Formula; Space group; System; Theory; Remark; Surface energy [J/m2]
K5AuCl4(110) surface; C2/m; 12.6 Å slab; PBEsol; -; 0.3
Ca3TaN3; Cmcm; (001) surface, 5.1 Å film; PET-MAD-S 1.6 (machine-learned potential); -; 0.8
Ir5Co(10-10) surface; P-62m; 12.1 Å slab; MACE-MPA-0 (machine-learned potential); not the ground state; 2.8
Al2CS(110) surface; I-42d; 7.1 Å slab; HISS; doubtful: it includes the strain energy of another functional's geometry; 1.7
In4P3As(11-20) surface; R3m; 6.3 Å slab; HSE06; -; 0.7
Mg3ZnAl(110) surface; C2/m; 16.7 Å slab; r2SCAN+D3(BJ); -; 0.9
BaAg2SiSe2Te2(100) surface; C2; 3.7 Å slab; vdW-DF-cx; doubtful: it includes the strain energy of another functional's geometry; 0.4
Y3Co2Zn; P4/mmm; (110) surface, 7.1 Å film; PET-OMat-S (machine-learned potential); -; 1.1